amorphous SiO2 with 4.1 OH per nm², reaction Mo(cht)(CO)3 → Mo(cht)(CO)2* + CO (Mo(cht)(CO)3 = tricarbonyl(cycloheptatriene)molybdenum) at a full inhibitor layer of bis(dimethylamino)dimethylsilane (bound by SiMe2(NMe2)2 + H* → SiC4H12N* + C2H7N; 2.1 per nm²), less one molecule per cell,, 1.45 nm² cell by HSE06-D3(BJ)//r²SCAN+rVV10 (remark: not checked against measurements; one patch of a glass that a learned potential made; the reference layer relaxed to a lower form; the slab has a lower form) -> reaction energy to the adsorbed products, relative to the separated reactants 0.75 eV
amorphous InGaZnO4 (cooled at 270 K/ps), O atom (bonded to 2 In and 1 Ga at 1.78 to 2.09 Å), defect-free, quenched sample 7 by r²SCAN (remark: such values missed their lab check; a learned potential made the glass) -> ¹⁷O QCC (C_Q) 5.67 MHz, quadrupole asymmetry parameter η 0.26